First-principles data

* H in-diffusion at the Si-terminated (021) surface of C49-TiSi2, axes a < c < b, the most weakly bound atom of an adsorbed layer of 9.8 H atoms/nm² (8 per cell), with the others left on the surface, from its most stable site up to 2.37 Å deep to that 2.37 to 4.73 Å deep: r2SCAN+rVV10 on rescaled rev-vdW-DF2 geometries (remark: not checked against measurements; the real surface would probably be partly covered by its own adatoms; metastable, as a structure with another adatom moved lies lower; a lower minimum on the outer side makes the barrier from there higher; the saddle leads to a state with another adatom moved; not the effective barrier, as the route passes a lower minimum that would trap the atom) saddle-point energy relative to the initial site, ZPE not included 0.17 eV